DFT results

When CsCl-type CoSi in Pm-3m is calculated with LDA, the density of states within about 0.2 eV of the Fermi energy is 0.977 states/eV per atom, the mean carrier speed at the Fermi energy is 2.539 10⁵ m/s, the spin polarisation of the electronic states near the Fermi level is -40.69 % and the max. atomic spin moment ms is 0.335 Bohr magnetons.